DFT results

We ran r²SCAN on Zn2SbI [P-6m2, no. 187] (external pressure of 0.5 GPa) and found that its cell volume per atom is 25 Å3/atom.